DFT results

rev-vdW-DF2 predicts that atomic H adsorbed on Al/Co-terminated CoAl(110) precovered with 4.4 O per nm² (0.91 nm² cell) (remark: the layer rearranges into a lower form than its reference) has a smallest bond length between H of the adsorbate and Co of the surface of 1.70 Å and a smallest bond length between H of the adsorbate and Al of the surface of 1.99 Å.